compound, case, method, remark, Cl-Zn distance at the transition state (a bond that the reaction forms) [Å], Si-F distance at the transition state (a bond that the reaction forms) [Å], Si-Cl distance at the transition state (a bond that the reaction breaks) [Å], F-Zn distance at the transition state (a bond that the reaction breaks) [Å], lower bound on the transition state's imaginary frequency [cm-1]
fluorinated wurtzite ZnO (10-10) surface with an F coverage of 11.9 nm⁻², "ligand transfer F* + SiH2Cl2 → Cl* + SiH2FCl, which hands Cl to a top Zn atom (originally bonded to 4 F and 1 O), in-plane supercell area: 1.34 nm2", r2SCAN+rVV10, "the surface is metastable, as it has a lower form", 2.40, 1.82, 2.33, 2.21, 85